DFT results

| compound | space group | case | theory | theoretical band gap Eg [eV] |
|---|---|---|---|---|
| CaMg2Se3 | Immm, orthorhombic | on the lattice of CaMg2S3 | GGA-PBEsol | 2.14 |
| C7Si | R3m, rhombohedral | - | HSE | 1.97 |
| indium(I) selenide | P-3m1, trigonal | -1% biaxial strain in the (11-20) plane | HSEsol | 0.00 |
| YNi2Si2 | I4/mmm, tetragonal | - | OFR2 | 0.00 |